Computed values

TiSiGe (space group F222, No. 22), (110)-oriented surface, 8.4 Å film; DFT (PBEsol); electron work function 4.07 eV
AuSb2 (space group Pa-3), (001) surface, 13.6 Å film; DFT (PBEsol) (remark: doubtful: it includes the strain energy of another functional's geometry); specific surface energy 0.59 J/m2
Sn₂S₃Se (space group C2/m, No. 12), two-dimensional crystal, 1 layer; PBE0; electron affinity (EA) 4.66 eV
BaGe₅ (space group Imma, No. 74), As at the Ge position (site 1 of 3), 3.33% As; rev-vdW-DF2; mean density of states in a window of roughly ±0.4 eV centred on EF 0.311 states/eV per atom
Au, (111) film, about 7 Å thick, with Pd for the outermost Au; DFT (PBEsol) (remark: doubtful); mean density of states in a window of roughly ±0.2 eV centred on EF 1.445 states/eV per atom
MgGeN₂ (space group R-3m, No. 166), neutral H at an interstitial site, 28-atom cell, from the pure elements; DFT (PBE); defect formation enthalpy ΔHf 2.54 eV
scheelite-type CaSeO₄, (001)-oriented surface, 11.6 Å film; MACE-MPA-0 (machine-learned potential); specific surface energy 0.33 J/m2
Al₄P₂AsSb (space group Pm, No. 6), Se at the As position, 1 in 4; HSE06+D3(BJ) (remark: doubtful); net spin magnetic moment per cell 0.000 μ_B; maximum local spin moment 0.000 μ_B
CoNiSi₄ (space group P4/mmm, No. 123), neutral Si on the Co site, 24-atom cell, from the pure elements; DFT (PBE) (remark: doubtful: it includes the strain energy of another functional's geometry); defect formation enthalpy ΔHf 3.81 eV
MnP-type NiSi (space group Pnma), (001) surface, 11.1 Å film; DFT (PBEsol); specific surface energy 2.17 J/m2
Mg₂AsI (space group R3m, No. 160), (11-20)-oriented surface, 6.6 Å film; HSE06@PBE; ionisation energy 5.36 eV
TiReSi (space group P-62m, No. 189), (10-10)-oriented surface, 13.7 Å film; r2SCAN meta-GGA; mean density of states in a window of roughly ±0.2 eV centred on EF 0.520 states/eV per atom
TaNbO₃ (space group Cm, No. 8); PET-MAD-S 1.6 (machine-learned potential); average volume per atom 11.5 Å³ per atom
AlGaTe₂, Pb at the Ga position in a sheet, 20% Pb; r2SCAN meta-GGA; separation of the outermost nuclei along the surface normal 3.799 Å; mean distance between the dopant and its 4 nearest neighbours 3.031 Å; per-atom area change ΔA/A0 2.885 %
LiPd (space group P-6m2), (11-20) surface, 5.5 Å film; DFT (PBEsol); electron work function 3.77 eV
löllingite (FeAs₂), (010)-oriented surface, 18.0 Å film; PET-OMat-S (machine-learned potential); specific surface energy 1.13 J/m2
ZrTi4N5 (space group I4/m), (001) surface, 8.6 Å film; r2SCAN meta-GGA; mean density of states in a window of roughly ±0.2 eV centred on EF 0.448 states/eV per atom
PtHg₂ (space group P4/mmm, No. 123), Ag at the Pt position, 1 in 8; r2SCAN meta-GGA; substitution energy E_sub 0.64 eV
AgCuIn₄ (space group I422, No. 97), (100)-oriented surface, 10.2 Å film; DFT (PBEsol); electron work function 4.03 eV
PtCu₄ (space group R-3m, No. 166), (10-11)-oriented surface, 6.7 Å film; DFT-LDA; specific surface energy 2.08 J/m2
Ga3AlAs3Sb (space group P3m1), Sn substituting for Ga (site 3 of 3), 1 in 12; DFT (PBE); lattice parameter along the a axis 4.182 Å; unit-cell parameter c 13.66 Å; mean distance between the dopant and its 4 nearest neighbours 2.689 Å; ΔV/V (per-atom volumes) 1.857 %
chalcopyrite AgGaS₂ (space group I-42d, No. 122), (110)-oriented surface, 8.0 Å film; DFT (PBEsol); ionisation energy 5.96 eV
rutile TiO₂ (space group P4₂/mnm, No. 136), (110)-oriented surface, 9.7 Å film; PBE0+D3(BJ)-ATM; calculated band-gap energy 3.66 eV; vs measured: bulk TiO2 (rutile, P42/mnm): band gap 3.03 eV (direct forbidden)
Au₃CuSn₄ (space group P-3m1, No. 164), As at the Sn position (next to 3 Au and 3 Cu), 1 in 16; DFT (PBE); mean density of states in a window of roughly ±0.4 eV centred on EF 0.367 states/eV per atom
MgCdZn₄O₆ (space group R3, No. 146); TPSS; calculated band-gap energy 1.07 eV
ZrGe2SiO8 (space group Cmmm), (100) surface, 9.3 Å film; r2SCAN meta-GGA; specific surface energy 1.12 J/m2
rhombohedral BN, two-dimensional crystal, 1 layer; HSE06 hybrid DFT; electron affinity (EA) 1.00 eV; vs measured: BN (cubic, F-43m): electron affinity -0.3 eV
PtCuAl₄ (space group I422, No. 97), neutral Cu on the Al site, 24-atom cell, from the pure elements; DFT (PBEsol); defect formation enthalpy ΔHf 0.76 eV
K₂PdF₄ (space group I4/mmm, No. 139), (001)-oriented surface, 19.2 Å film; DFT (PBEsol) (remark: doubtful); mean density of states in a window of roughly ±0.2 eV centred on EF 0.234 states/eV per atom
ThRh₂Si₂ (space group I4/mmm, No. 139), Bi at the Si position, 1 in 10; DFT-LDA (remark: doubtful: it includes the strain energy of another functional's geometry); substitution energy E_sub 2.67 eV
CuSnO₂ (space group P4/nmm, No. 129), (100)-oriented surface, 5.7 Å film; DFT (PBE) (remark: doubtful: it includes the strain energy of another functional's geometry); specific surface energy 0.43 J/m2
CsTlI₂Br (space group P4/mmm, No. 123); MACE-MPA-0 (machine-learned potential); bulk modulus B0 16 GPa